Calculations on an O atom (bonded to 3 In, 1 Ga and 1 Zn; to 2 In, 1 Ga and 1 Zn without the defect; 3.81 Å from the defect) at interstitial H (charge +1; as a hydroxyl; nearest metals Zn at 2.3 Å, Ga at 2.5 Å, In at 2.6 Å, Zn at 2.8 Å and In at 2.9 Å) in amorphous InGaZnO4 with a low mass density of 5.53 g cm⁻³ with r2SCAN (remark: not checked against measurements; a learned potential made the glass; without the cell's charged background, about 0.2 eV higher per unit of positive charge; with the core hole its sign may differ) yield an initial-state O 1s binding-energy shift (relative to its element's mean in the defect-free film) of 0.57 eV and an initial-state O 1s binding-energy shift (relative to the same atom without the defect) of 0.60 eV.